First-principles data

PBEsol gives the Yb_Ba defect in BaCrS3 in P63/mmc (25% Yb-doped) (remark: doubtful) an a-axis lattice constant of 6.493 angstrom, a length of lattice vector c of 5.448 angstrom, an average distance from the dopant site to its 12 nearest neighbors of 3.255 angstrom and a ΔV_atom/V_atom of -3.264 %.
PBEsol gives SrCaAu4Al2 in C2/m an electronic DOS in a window of about ±0.4 eV centered on the Fermi energy of 0.426 states/eV per atom and an alloy formation enthalpy from the P63/mmc parent compounds CaAu2Al and SrAu2Al of 16.37 meV per atom.
HSEsol gives the (110) surface of TaCo8 in I4/mmm (10.6 Å film) a work function φ of 4.37 eV.
HISS gives a 2D slab of Mo2S6Ta in Cm (2L) a calculated electronic band gap of 0.00 eV.